Simulation summary

Ag1 Ba2 I6 Tl1 in R3, rhombohedral / r²SCAN+D4 / formation energy: -1.60 eV per atom
Ag2 Al1 Ga1 S4 in I-4, tetragonal / WC / calculated bandgap: 1.49 eV
Ru1 Ti1 V2 in F-43m, cubic, at 6 GPa / HSE06 / cell volume per atom: 13.3 Å3/atom
Ge1 Mg2 O6 Ti1 in C2/m, monoclinic / SevenNet-l3i5 (machine-learned potential) / cell volume per atom: 9.7 Å3/atom
In1 Sc1 Zr1 in I4mm, tetragonal / HISS / cell volume per atom: 22.9 Å3/atom
Mo3 S2 Se6 Ti1 in P3m1, trigonal / vdW-DF-cx+SOC / calculated bandgap: 0.00 eV
Ta5 V1 in P-3m1, trigonal / r2SCAN (remark: without LO-TO splitting) / ω_max(Γ): 194 1/cm
CdZn4SSe4 in I-4m2 / PET-OMat-S (machine-learned potential) / cell volume per atom: 24.0 Å3/atom
Al2 O3 in P63/mmc, hexagonal, at 12 GPa / HSE06+BSE / n at 589 nm including e–h interaction: 1.766 [lab value: Al2 O3 (corundum, R-3c) at ambient pressure: refractive index = 1.77 (298 K)]
Ni1 Pt1 Ru2 in Pmmm, orthorhombic / r2SCAN / cell volume per atom: 13.3 Å3/atom
C1 Cr2 Ga2 Y1 in P4/mmm, tetragonal / r2SCAN / formation energy: -0.40 eV per atom
S5 Se1 Sn2 V1 in P3m1, trigonal, on the lattice of ZrSn2S5Se / HSE06+D3(BJ) / DOS within ~0.2 eV of EF: 0.173 states/eV per atom / spin polarization around the Fermi energy: 98.90 % / maximum atom-resolved spin moment: 1.683 μ_B
Br6 Ca1 Na2 Sn1 in R3, rhombohedral / LDA / calculated bandgap: 3.28 eV
Sr6SiGeO2 in Imm2, at 1 GPa / r2SCAN / longest Ge bond length in the first coordination shell: 3.957 Å / relative change in volume ΔV/V0: -1.881 %
Al4 As4 In1 P1 in R3m, rhombohedral, -0.75% uniaxial strain along [0001] / GFN1-xTB (tight binding) / cell volume per atom: 22.5 Å3/atom
Ca1 Hf2 Ir2 in I4/mmm, tetragonal / HISS / lowest optical phonon frequency at Γ (imaginary shown as negative): 113.5 1/cm
rutile GeO2 in P42/mnm / r2SCAN / crystal density: 6.224 g/cc / average nearest-neighbor distance ⟨dNN⟩: 1.877 Å / unit-cell parameter a: 4.410 Å / c: 2.870 Å / minimum Ge–neighbor distance d_min: 1.877 Å [lab value: density = 6.279 g/cm³ (rutile structure, 298 K), a = 4.403, c = 2.866 Å (rutile)]
Ruddlesden–Popper Sr3Ti2O7 in I4/mmm, +0.75% shear strain between [100] and [001] / r2SCAN / calculated lowest direct band-gap energy E_dir: 2.615 eV
Mo1 Nb1 Pt1 Ru1 in Ama2, orthorhombic / HSE06 / calculated bandgap: 0.00 eV
Cl5 Cs1 Ga1 K1 in Imm2, orthorhombic / BLYP / effective mass of electrons: 0.77 m_e
Mo1 Sn2 in I4/mcm, tetragonal / r2SCAN / unit-cell parameter a: 6.787 Å / c: 5.412 Å / crystal density: 8.882 g/cc / average nearest-neighbor distance ⟨dNN⟩: 2.838 Å
ordered W0.75Mo0.25 in Cmmm, orthorhombic / r2SCAN / DOS within ~0.2 eV of EF: 0.429 states/eV per atom
C1 N5 Zr6 in R32, rhombohedral / r2SCAN / cell volume per atom: 12.5 Å3/atom
As1 In4 N1 P2 in R3m, rhombohedral, at 4 GPa / PBEsol (remark: without LO-TO splitting) / ω_max(Γ): 510 1/cm
Pb6 S1 Te5 in P-3m1, trigonal / LDA / calculated lowest direct band-gap energy E_dir: 0.610 eV
Al2 Ga1 In3 N6 in P3m1, trigonal / DD-r²SCANH / calculated lowest direct band-gap energy E_dir: 1.966 eV
LaPtSb in I41md / r2SCAN / DOS within ~0.2 eV of EF: 0.480 states/eV per atom / free-carrier plasma energy averaged over all directions: 2.386 eV / ωp (basal plane): 2.655 eV / ωp ∥ c: 1.728 eV / product of resistivity and electron mean free path, averaged over directions: 31.95 10⁻¹⁶ Ω m² / ρ0λ within the basal plane: 25.52 10⁻¹⁶ Ω m²
Cu2 Pd1 Sn4 in R-3m, rhombohedral / r2SCAN (remark: without LO-TO splitting) / ω_max(Γ): 192 1/cm
Cu2 Ni1 P4 Pt1 Sr4 in Imm2, orthorhombic / HSE06 / cell volume per atom: 20.8 Å3/atom
Cs2CaCdP2 in P-4m2 / N12 / formation energy: -0.48 eV per atom
As1 Bi1 O1 Zn1 in R-3m, rhombohedral / PBEsol / cell volume per atom: 18.4 Å3/atom
As1 P1 Se4 Y6 in C2/m, monoclinic / PET-OMAD-S (machine-learned potential) / formation energy: -1.84 eV per atom